Computed values

| crystal | symmetry | functional | bulk modulus [GPa] |
|---|---|---|---|
| MoAl | Cmmm, No. 65 | DFT (PBEsol) | 190 |
| SrAl2O4 | Fd-3m | DFT (PBEsol) | 158 |
| MgCdAl4O8 | F-43m | PBEsol+D4 | 193 |
| Tl2LiIrCl6 | I4/m, No. 87 | DFT (PBEsol) | 30 |
| Ga2Al2As3Sb | Cmm2, No. 35 | MACE-MPA-0 (machine-learned potential) | 62 |
| MgCd2AsClI2 | Pm, No. 6 | DFT (PBEsol) | 19 |
| GeSnS2 | C2/m, No. 12 | PET-OMat-S (machine-learned potential) | 49 |
| Nb2MoNi | P4/mmm | MACE-MPA-0 (machine-learned potential) | 187 |
| KTlO2 | P-3m1 | DFT (PBEsol) | 78 |
| Mg2PtAg | Pmmm, No. 47 | r2SCAN meta-GGA | 93 |
| K3MoO3F3 | R3, No. 146 | DFT (PBEsol) | 34 |
| InAl4N5 | Imm2, No. 44 | DFT (PBEsol) | 186 |
| Hf2Mo2C3 | I4/mmm, No. 139 | DFT (PBEsol) | 260 |
| Ra3SrTe4 | Cmmm, No. 65 | PET-MAD-S 1.6 (machine-learned potential) | 26 |
| Sb2O2Se | I4/mmm, No. 139 | DFT (PBEsol) | 95 |
| CaZnAl | F-43m, No. 216 | DFT (PBEsol) | 46 |
| GaAl4N5 | Imm2, No. 44 | DFT (PBEsol) | 199 |
| KLiMgTe2 | I-4m2, No. 119 | PET-OMAD-S (machine-learned potential) | 19 |
| Zr3Ti3Si2P | P-62m, No. 189 | DFT (PBEsol) | 154 |
| ZrCuGaAl | Pmmm, No. 47 | DFT (PBEsol) | 123 |
| Mg2AgInS4 | Cm, No. 8 | DFT (PBEsol) | 55 |
| Ta2VC2Si | I4mm, No. 107 | DFT (PBEsol) | 212 |
| RbCuS | P6_3/mmc, No. 194 | HSE03 | 41 |
| TiW2Ru5Al2 | P4/mmm, No. 123 | DFT (PBEsol) | 261 |